At the r2SCAN+rVV10 with HSE06 band edges level, I4/mmm Gd2BiO2(101) on I41/a CaMoO4(001) (remark: this method failed a lab check: a barrier's change between two metals on one substrate; 4f levels left out) shows an electron barrier of 0.455 eV and a hole barrier of 4.36 eV.

At the r2SCAN+rVV10 with HSE06 band edges level, fcc copper(100) deposited on tetragonal copper gallium diselenide (103), lattice match 2 (remark: this method failed a lab check: a barrier's change between two metals on one substrate) shows an electron barrier of 0.552 eV and a hole barrier of 0.811 eV. Experiment gives Cu on CuGaSe2 a Schottky barrier for holes of 0.6 eV (effective, ideality factor 3.0, I/V).